Simulation summary

rev-vdW-DF2 gives an ordered monolayer of the thiol C12H23F3S (R-SH → RS* + ½ H2, R = 12,12,12-trifluorododecyl) on bare NiAl(110) (2.89 molecules per nm², 1 per cell) (remark: this kind of calculation missed its lab check; such tilts were far too large) a chain tilt with respect to the substrate normal of 61 °.

rev-vdW-DF2 gives an ordered monolayer of the alkyne C12H5F17 (R-C≡CH → RCC* + ½ H2, R = 1H,1H,2H,2H-perfluorodecyl) on bare RuAl(110) (2.66 molecules per nm², 1 per cell) (remark: this kind of calculation missed its lab check; r2SCAN+rVV10's magnetism here may be an artefact; such tilts were far too large) a chain tilt with respect to the substrate normal of 51 °.

rev-vdW-DF2 predicts that an ordered monolayer of the carboxylic acid C13H26O2 (R-COOH → RCOO* + ½ H2, R = dodecyl) on pristine (110) facet of Cu (5.58 molecules per square nanometre, with 1 in the computational cell) (remark: this kind of calculation missed its lab check; such tilts were far too large) has a chain tilt with respect to the substrate normal of 22 °.

rev-vdW-DF2 predicts that an ordered monolayer of the thiol C18H38S (R-SH → RS* + ½ H2, R = octadecyl) on pristine (111) facet of Ni (3.85 molecules per square nanometre, with 1 in the computational cell) (remark: this kind of calculation missed its lab check; such tilts were far too large) has a chain tilt with respect to the substrate normal of 48 °.

rev-vdW-DF2 predicts that an ordered monolayer of the silanetriol C18H40O3Si (O-H* + R-Si(OH)3 → O-Si(OH)2R* + H2O, R = octadecyl) on hydroxylated monoclinic HfO<sub>2</sub>(001) at a bridging-OH density of 7.6 nm⁻² (3.79 molecules per square nanometre, with 1 in the computational cell) (remark: this kind of calculation missed its lab check; such tilts were far too large; the silanes aren't cross-linked) has a chain tilt with respect to the substrate normal of 49 °.

rev-vdW-DF2 gives an ordered monolayer of the amine C4H11N (R-NH2 → RNH2*, R = butyl) on β-Ga<sub>2</sub>O<sub>3</sub>, clean (010) surface (1.46 molecules per square nanometre, with 1 in the computational cell) (remark: this kind of calculation missed its lab check; such tilts were far too large) a chain tilt with respect to the substrate normal of 78 °.

rev-vdW-DF2 gives an ordered monolayer of the phosphonic acid C18H39O3P (R-PO(OH)2 → RPO3H* + H*, R = octadecyl, H* on a surface anion) on uncovered (110) surface of TiO<sub>2</sub> with the rutile structure (2.61 molecules per square nanometre, with 1 in the computational cell) (remark: this kind of calculation missed its lab check; sensitive to the slab's thickness; such tilts were far too large) a chain tilt with respect to the substrate normal of 62 °.

rev-vdW-DF2 gives an ordered monolayer of the alcohol C10H5F17O (R-OH → RO* + ½ H2, R = 1H,1H,2H,2H-perfluorodecyl) on pristine (110) facet of W (3.54 molecules per square nanometre, with 1 in the computational cell) (remark: this kind of calculation missed its lab check; such tilts were far too large) a chain tilt with respect to the substrate normal of 31 °.

rev-vdW-DF2 gives an ordered monolayer of the phosphonic acid C18H39O3P (R-PO(OH)2 → RPO3H* + H*, R = octadecyl, H* on a surface anion) on clean (110) facet of RuO<sub>2</sub> (2.55 molecules per square nanometre, with 1 in the computational cell) (remark: this kind of calculation missed its lab check; r2SCAN+rVV10's magnetism here may be an artefact; such tilts were far too large; without spin, though the layer may be magnetic) a chain tilt with respect to the substrate normal of 63 °.

rev-vdW-DF2 predicts that an ordered monolayer of the aminosilane C12H29NSi (O-H* + R-SiMe2(NMe2) → O-SiMe2R* + HNMe2, R = octyl) on hydroxylated monoclinic ZrO<sub>2</sub>(-111) at a bridging-OH density of 4.5 nm⁻² (2.25 molecules per square nanometre, with 1 in the computational cell) (remark: this kind of calculation missed its lab check; such tilts were far too large; includes a rearrangement of the surface) has a chain tilt with respect to the substrate normal of 66 °.

rev-vdW-DF2 gives an ordered monolayer of the amine C12H27N (R-NH2 → RNH2*, R = dodecyl) on pristine (111) facet of Pd (3.81 molecules per square nanometre, with 1 in the computational cell) (remark: this kind of calculation missed its lab check; r2SCAN+rVV10's magnetism here may be an artefact; such tilts were far too large) a chain tilt with respect to the substrate normal of 48 °.

rev-vdW-DF2 predicts that an ordered monolayer of the amine C12H27N (R-NH2 → RNH2*, R = dodecyl) on pristine (0001) facet of Ti (4.49 molecules per square nanometre, with 1 in the computational cell) (remark: this kind of calculation missed its lab check; r2SCAN+rVV10's magnetism here may be an artefact; such tilts were far too large; without spin, though the layer may be magnetic) has a chain tilt with respect to the substrate normal of 38 °.

rev-vdW-DF2 gives an ordered monolayer of the sulfonic acid C18H38O3S (R-SO3H → RSO3* + H*, R = octadecyl, H* on a surface anion) on bare wurtzite ZnO(10-10) (2.98 molecules per square nanometre, with 1 in the computational cell) (remark: this kind of calculation missed its lab check; such tilts were far too large) a chain tilt with respect to the substrate normal of 56 °.

rev-vdW-DF2 gives an ordered monolayer of the sulfonic acid C6H6O3S (R-SO3H → RSO3* + ½ H2, R = phenyl) on pristine (0001) facet of Ru (3.17 molecules per square nanometre, with 1 in the computational cell) (remark: this kind of calculation missed its lab check; such tilts were far too large) a chain tilt with respect to the substrate normal of 3 °.

rev-vdW-DF2 predicts that an ordered monolayer of the thiol C7H8S (R-SH → RS* + ½ H2, R = benzyl) on pristine (111) facet of Pt (3.75 molecules per square nanometre, with 1 in the computational cell) (remark: this kind of calculation missed its lab check; such tilts were far too large) has a chain tilt with respect to the substrate normal of 45 °.

rev-vdW-DF2 predicts that an ordered monolayer of the carboxylic acid C7HF5O2 (R-COOH → RCOO* + ½ H2, R = pentafluorophenyl) on bare Ir(111) (2.62 molecules per nm², 1 per cell) (remark: this kind of calculation missed its lab check; such tilts were far too large) has a chain tilt with respect to the substrate normal of 0.0 °.

rev-vdW-DF2 predicts that an ordered monolayer of the phosphonic acid C6H7O3P (R-PO(OH)2 → RPO3H* + ½ H2, R = phenyl) on clean (100) facet of TiC (3.57 molecules per square nanometre, with 1 in the computational cell) (remark: this kind of calculation missed its lab check; such tilts were far too large) has a chain tilt with respect to the substrate normal of 39 °.

rev-vdW-DF2 predicts that an ordered monolayer of the amine C12H27N (R-NH2 → RNH2*, R = dodecyl) on pristine (111) facet of Rh (5.36 molecules per square nanometre, with 1 in the computational cell) (remark: this kind of calculation missed its lab check; such tilts were far too large) has a chain tilt with respect to the substrate normal of 5 °.

rev-vdW-DF2 gives an ordered monolayer of the alkyne C10H18 (C-H* + R-C≡CH → C-CH=CHR*, R = octyl) on H-passivated diamond(111) surface, with every outermost C atom capped by one H (4.56 molecules per square nanometre, with 1 in the computational cell) (remark: this kind of calculation missed its lab check; such tilts were far too large) a chain tilt with respect to the substrate normal of 38 °.